Task: estimate the r2SCAN+rVV10 result for the etch step (*N)3SiF + H(g) → (*N)2SiHF + *N• (H• breaking the Si-N back bond, from the Si side) on amorphous Si3N4 surface with 4.3 F/nm² and 4.3 NH/nm² (at a site with one Si that starts bonded to F at 1.58, N at 1.73, N at 1.77 and N at 1.80 Å, whose 1.80 Å bond breaks, 1.16 nm² cell) (remark: one patch of a glass that a learned potential made; one site of one small amorphous model; the surface is metastable, as it has a lower form).
Answer: Hirshfeld atomic charge q(Si) of the reacting atom at the TS 0.47 e and Hirshfeld atomic charge q(H) of the reacting atom at the TS -0.02 e

Q: What does DD-r2SCAN give for Ag at the Si position in zinc blende silicon carbide (net spin 3 μB at charge 0 and 2 μB at charge -1) (remark: the spin is unsure)?
A: The (1-/0) acceptor level above the valence band is 1.78 eV and the (1-/0) acceptor level below the conduction band is 0.82 eV.

Q: What does transition-state theory on r2SCAN+rVV10 give for the reaction Hf-O + H2S → Hf-SH + H-O of one molecule with one Hf-O bond in amorphous-phase HfO2 (at one 2.01 Å bond picked as typical, with the attacked Hf bonded to 5 O, and the leaving O to 3 Hf at angles of 104° and 137° to the bond) (remark: not checked against measurements; a learned potential made the glass; other bonds change too; may be several orders of magnitude too high; the search is unsure in glasses with a metal; the attacked bond doesn't fully break; no tunnelling or back reaction)?
A: The log₁₀ of the elementary-step rate constant in s⁻¹ once the molecule has reached the bond, at 25 °C is 11.6 and the log10 of the reaction rate per bond in s⁻¹ at 25 °C, in equilibrium with the gas at 1 bar is -78.7.

Task: estimate the HSE06 result for the complex formed by a N-site vacancy and Sc at the Al position in 2H-aluminum nitride (charge 0, spin 1/2, about Cs symmetry, nucleus: Al with 4 N at 1.86 to 1.90 Å, 3.26 Å from the atom with the most spin, mean of 2 alike) (remark: the sign means little, as η is near 1).
Answer: ²⁷Al quadrupolar coupling constant 2.33 MHz and asymmetry parameter η 0.99

Task: estimate the HSE06 on r2SCAN geometries result for an O atom (bonded to 1 In and 2 Ga at 1.86 to 2.08 Å) in amorphous In-Ga-Zn oxide (In:Ga:Zn = 3:1:1) (defect-free, quenched sample 8) (remark: such values missed their lab check; a learned potential made the glass).
Answer: ¹⁷O C_Q 6.32 MHz

Task: estimate the harmonic transition-state theory on rev-vdW-DF2 result for CHCHCHCHCHCHO* → CHCHCCHCHCHO* + H* on Rh(100) (remark: this method missed its lab check on barriers).
Answer: lg(k_fwd/s⁻¹) at 200 °C 9.1, lg(k_fwd/s⁻¹) at 300 °C 9.8, lg(k_fwd/s⁻¹) at 400 °C 10.3 and lg(k_rev/s⁻¹) at 300 °C, site-normalised, unit coverages 6.7

Q: What does HISS give for interstitial H in amorphous In-Ga-Zn oxide (In:Ga:Zn = 2:2:1) (168-atom sample no. 3, Fermi level at the conduction band minimum, against ½H2) (remark: a learned potential made the glass; the activation energy is too high, to judge by measurements)?
A: The E_f + Em (lowest formation energy, long-range migration barrier), q = +1 is 0.68 eV.

Q: What does r²SCAN give for a Ga atom (bonded to 4 O; 2.47 Å from the defect) at interstitial H (charge -1; as H on metal; nearest metals Ga at 1.6 Å, Ga at 1.6 Å, Ga at 2.5 Å, Ga at 3.1 Å and Ga at 3.3 Å) in amorphous In-Ga-Zn oxide (In:Ga:Zn = 1:4:1) (remark: not checked against measurements; a learned potential made the glass; usually not the lowest form at this charge; includes a lasting rearrangement of the glass; without the cell's charged background, about 0.2 eV higher per unit of positive charge; with the core hole its sign may differ)?
A: The Ga 1s binding energy shift in the initial-state approximation, relative to the Ga mean in the pristine film is -0.06 eV and the Ga 1s binding energy shift without final-state effects, relative to the same atom in the absence of the defect is -0.03 eV.